According to r²SCAN+rVV10, Rb2SbBr5 (space group Pnma) has a density ρ of 4.01 g/cm³, an energy relative to competing phases of 13 meV/atom and an atomisation energy per atom of 2.85 eV per atom.
At the r2SCAN meta-GGA level, Ti3GeO8 (space group C222) shows a density ρ of 4.26 g/cm³, an energy relative to competing phases of 30 meV/atom and an atomisation energy per atom of 6.31 eV per atom.
At the r²SCAN+rVV10 level, HgCdTeSe (space group R3m) shows a density ρ of 6.83 g/cm³, an energy relative to competing phases of 41 meV/atom and an atomisation energy per atom of 2.21 eV per atom.
According to r2SCAN meta-GGA, Ti8ON3 (space group Cmmm) has a density ρ of 4.98 g/cm³, an energy relative to competing phases of 8 meV/atom, an atomisation energy per atom of 6.14 eV per atom and a density of states at the Fermi level of 0.45 per eV per atom.